Calculated properties

Na2FeF5 (#15) (gap: HSE06, wavelength: 203, period: 105, width: 32, height: 158) was studied in r²SCAN+U with the gap of HSE06, with independent particles, where its film refractive index at 203 nm equals 1.78 and its 203 nm k value of the film equals 0.18.